First-principles data

formula & method & remark & result \\
\hline
gas-phase bond fission of InH3(OH2) yielding InH2(OH2) + H & PBE0-D3(BJ)//ωB97X-D3(BJ) & not checked against measurements & D_0 2.98 eV \\
I⁻ formation from gaseous GaBr2I by electron-induced ion-pair dissociation, leaving GaBr2⁺ & PBE0-D3(BJ)//ωB97X-D3(BJ) & not checked against measurements & thermochemical threshold at 0 K 7.72 eV \\